Simulation summary

Within r²SCAN ΔSCF, oxygen at the selenium position (O(Se)) in 2H-tungsten diselenide (2H polytype, at the measured lattice, charge 0, atom: Se with 3 W at 2.52 to 2.53 Å, 4.2 Å from the defect) (remark: such values missed their lab check, which had only other elements) is found to have a binding-energy shift of the Se 3d photoemission peak from its position in the defect-free material of 0.07 eV, a Se 3d BE shift due to initial-state effects, relative to the perfect lattice of 0.05 eV and a screening contribution to the Se 3d binding-energy shift with respect to the pristine crystal of 0.02 eV.

Within r²SCAN ΔSCF on HSE06+D3(BJ) geometries, a Se atom (bonded to 3 W at 2.50 to 2.55 Å; 3.1 Å from the defect's centre; 1.7 Å into the monolayer WSe2 from the interface) at a Se vacancy (charge -1; spin moment 1 μB; 1.6 Å into the monolayer WSe2 from the interface) in a stack of a-HfO2-coated WSe2 monolayer (remark: atoms' shifts narrowly missed their lab check; one small model of the interface; the mean of any spin-split line) is found to have a core-level Se 3d binding-energy shift (relative to the mean line inside the monolayer WSe2 without the defect) of -0.33 eV.

Within PBEsol ΔSCF on r²SCAN geometries, a selenium–nitrogen defect pair (Se(Si)–N(Si)) in diamond cubic silicon (charge +1, atom: Se with 3 Si at 2.42 Å, part of the defect) (remark: such values missed their lab check, which had only other elements; one k-point can split like atoms by about 0.3 eV; less sure, as charge may have moved towards the hole) is found to have a Se 3d BE shift referenced to the selenium-on-silicon defect with charge 0 of 0.34 eV.